Simulation summary

C15 Laves phase BaPd2 (Fd-3m), neutral Pd vacancy, 24-atom cell, Ba-rich by MACE-MPA-0 (machine-learned potential) => formation energy 0.60 eV
rhombohedral Ge2BiSbS5 (R3m), neutral Sb_Bi, 36-atom cell, from the pure elements by PET-OMat-S (machine-learned potential) (remark: doubtful: it includes the strain energy of another functional's geometry) => formation energy 0.12 eV
trigonal Sr2H3I (P-3m1), neutral Cu_i, 24-atom cell, from the pure elements by DFT (PBE) => formation energy 2.57 eV
trigonal TaSi3C4 (P3m1), neutral Va_C (site 1 of 4), 32-atom cell, from the pure elements by DFT (r2SCAN) (remark: doubtful: it includes the strain energy of another functional's geometry) => formation energy 0.85 eV
monoclinic In4AlGaN6 (Cm), neutral Va_In (site 1 of 4), 36-atom cell, from the pure elements by DFT (r2SCAN) (remark: doubtful: it includes the strain energy of another functional's geometry) => formation energy 6.10 eV
monoclinic GeSi2 (C2/m), neutral Va_Si (next to 2 Ge and 2 Si), under -3% of biaxial strain in the (001) plane ({311} on the underlying cubic axes), 36-atom cell, Ge-rich by PET-MAD-S 1.6 (machine-learned potential) => formation energy 2.85 eV
rutile manganese(II) fluoride (P42/mnm), neutral Va_F, 24-atom cell, Mn-rich by revPBE (remark: doubtful: it includes the strain energy of another functional's geometry) => formation energy 1.66 eV
trigonal BiTe (bismuth monotelluride) (P-3m1), neutral B_i, 36-atom cell, Bi-rich by PBE+D3(BJ) => formation energy 3.26 eV
rhombohedral InAlAsSb (R3m), neutral Va_In, 28-atom cell, from the pure elements by DFT (r2SCAN) (remark: doubtful: it includes the strain energy of another functional's geometry) => formation energy 3.91 eV
tetragonal NbC (niobium carbide) (I4/mmm), neutral Va_C, under -0.8% of biaxial strain in the (001) plane, 32-atom cell, Nb-rich by MACE-MPA-0 (machine-learned potential) => formation energy -1.33 eV
FeOCl-type hafnium nitride chloride, neutral Va_Cl, 24-atom cell, from the pure elements by PBE+D3(BJ) => formation energy 4.53 eV
B1 zirconium nitride, neutral Va_N, 32-atom cell, N-rich by DFT (PBE) => formation energy 3.14 eV